{"compound": "K2NpI6", "space_group": "R-3", "method": "r2SCAN+rVV10", "net magnetisation M of the isolated layer [μB per formula unit]": 3, "vertical distance between the top and bottom atoms of a layer [Å]": 3.48, "strain ε of the layer when freed from the bulk [%]": -0.6}